Computed values

- BaSrBiSbO6 [No. 8]: GGA-PBEsol (remark: doubtful: the cell and its end members may not have kept one structure) enthalpy of mixing ΔH_mix from the C2/m end members Ba2BiSbO6 and Sr2BiSbO6 6.163 meV/atom